Computed values

crystal; case; functional; remark; energy of defect formation with the Fermi level at the gap centre [eV]; favored charge state for the Fermi level at the gap center [e]; formation energy at the VBM for charge state +2 [eV]; formation energy at the VBM for charge state +1 [eV]; formation energy at the VBM for charge state 0 [eV]
sphalerite (zinc sulphide); Co at an interstitial site, with the pure elements as reservoirs; HSE06; "a lower state may be missing; a hybrid suits this metal reservoir poorly; not checked against measurements"; 1.26; 1; -1.31; -0.43; 2.84